We ran scalar-relativistic PBE0 on an isolated pair of neutral Ni and Kr atoms (lowest electronic state found, head-on collision, by centre-of-mass energy) (remark: not checked against measurements) and found that its distance of closest approach (at 1000 eV) is 0.582 Å and its distance of closest approach (at 3000 eV) is 0.404 Å.

When an O atom (in Cl3H2HfO3Zr; bonded to H, Hf and Zr) of the adsorbed product of the step Hf-O-H* + ZrCl4 → Hf-O-ZrCl3* + HCl (earlier: HfCl4 binds at O-H and loses Cl as HCl, then H2O replaces the grafted group's Cl with OH, releasing HCl (three times)) on (101) surface of α-cristobalite SiO2 with a single-silanol density of 4.9 nm⁻² (adsorption density 0.61 nm⁻²) is calculated with r²SCAN on r²SCAN+rVV10 geometries (remark: the product may have lower forms), the Bader charge of O (ground state) is -1.32 e, the Bader charge of O (with the core hole, counting its charge) is -0.82 e and the adsorbate's gain of Bader electrons with the core hole (which overstates the charge transfer) is 0.13.

When the point defect Mo(Hf) in monoclinic HfO2 (-3 charge state, S = 1/2, symmetry close to C1) is calculated with r²SCAN on HSE06 geometries (remark: this charge is never the stable one), the net spin on all the Hf atoms is -0.11 electrons, the net spin on all the Mo atoms is 0.98 electrons and the net spin on all the O atoms is 0.13 electrons.

When BH3* + Cl* → BH2* + HCl* on Rh(111) (4.0 Cl/nm² precoverage) (cell cross-section 1.01 nm^2) is calculated with RPBE//rev-vdW-DF2 (remark: an adsorbed state may be short-lived; only an estimate, as no saddle converged; the top lies below the separated reactants or products), the reverse activation barrier from the separately adsorbed products is -0.05 eV.